First-principles data

tetragonal Mn5B2Sn in I4/mcm, #140
functional: PBEsol
heat of formation: -0.1 eV/atom

tetragonal Sr2Pd4As3 in I-4m2, #119, under biaxial strain of -1% in the (001) plane
functional: r²SCAN
cell length a: 4.294 angstrom
lattice constant c: 20.16 angstrom
crystal density: 7.378 g cm⁻³
mean distance to the closest neighbouring atom: 2.651 angstrom
smallest first-neighbour distance of strontium: 3.242 angstrom
distance from strontium to the furthest atom in its first coordination sphere: 3.556 angstrom

tetragonal NdAs2O4Cl in P4/mmm, #123
functional: BEEF-vdW
net magnetic moment μ: 0.4 μB/atom

monoclinic Rb4CuAu3O8 in Cm, #8, at 2 GPa
functional: PBEsol
electron effective mass m*: 2.12 mₑ

CuZr2Sb3 in P-4m2, +1% biaxial strain in the (001) plane
functional: PBEsol
strain perpendicular to the (001) plane: -0.859 %

tetragonal Mn2NiAl3 in P4/mmm, #123
functional: r²SCAN
average DOS within approximately ±0.2 eV of the Fermi level: 0.436 states/eV per atom
spin polarization near the Fermi level: -12.73 %
largest local spin magnetic moment μ_spin: 2.880 μB

tetragonal YCrGa5 in P4/mmm, #123, collinear AFM, moments changing sign from one (110) plane to the next
functional: PBEsol
crystal density: 6.576 g cm⁻³
mean distance to the closest neighbouring atom: 2.641 angstrom

orthorhombic Cd2HgS2Te in Imm2, #44
functional: Stillinger-Weber (force field)
bulk modulus K: 55 GPa

orthorhombic NbZrW2C4 in Imma, #74, Imma chemical order, 46% hetero-pairs
functional: HSE06
remark: doubtful: it includes the strain energy of another functional's geometry
ΔE relative to the P2/m configuration: -0.876 meV/atom

CdGa4Se7 in C2/c
functional: AM05
remark: doubtful: the gap is so narrow that the bands may be crossed or inverted
theoretical energy gap: 0.0 eV

HgMg2ZnTe4 in Pmm2
functional: LDA
volume per atom: 32 Å3/atom

tetragonal HfPdAu in I4mm, #107, in the HfPdCu lattice
functional: r²SCAN+rVV10
average DOS within approximately ±0.2 eV of the Fermi level: 0.311 states/eV per atom
⟨vF⟩: 6.262 10⁵ m/s